Computed values

Formula  Symmetry  Method  Calculated direct gap E<sub>g</sub>,dir [eV]  observed
BaSrNb<sub>4</sub>O<sub>12</sub>  P2/m  hybrid DFT (HSE06)  4.594  Ba0.5Sr0.5Nb2O6 (alloy, P4bm): smallest direct gap = 4.4 eV (photoelectrolysis quantum efficiency)